With r²SCAN+rVV10, we obtain for the reaction Al-N + H2 → Al-H + H-N of one molecule with one Al-N bond in amorphous phase of AlN (at one 1.97 Å bond picked as typical, with the attacked Al bonded to 4 N, and the leaving N to 4 Al at angles of 89°, 107° and 112° to the bond, in the product) (remark: a learned potential made the glass; other bonds change too) a Bader effective charge of the Al being attacked of 2.39 e, a q_Bader(leaving N) of -1.96 e, a Bader charge of the molecule's attacking hydrogen of -0.82 e and a net Bader charge on the transferring H of 0.32 e.
Calculations on the reaction Al-O + H2O → Al-OH + H-O of one molecule with one Al-O bond in amorphous phase of Al2O3 (for one 1.78 Å Al–O linkage taken as typical, its target Al having 5 bonds to O and its leaving O bridging 3 Al at 129° and 136° to the linkage, with the molecule at the site before reaction) with r²SCAN+rVV10 (remark: a learned potential made the glass; other bonds change too) yield a Bader effective charge of the Al being attacked of 2.51 e, a q_Bader(leaving O) of -1.67 e, a Bader charge on the O atom of the molecule of -1.36 e and a net Bader charge on the transferring H of 0.64 e.
Calculations on the reaction Al-O + HF → Al-F + H-O of one molecule with one Al-O bond in amorphous phase of Zr2Al2O7 (at one 1.78 Å bond picked as typical, with the attacked Al bonded to 5 O, and the leaving O to 2 Al and 1 Zr at angles of 95° and 136° to the bond, before the molecule comes) with r²SCAN+rVV10 (remark: a learned potential made the glass) yield a Bader effective charge of the Al being attacked of 2.50 e and a q_Bader(leaving O) of -1.57 e.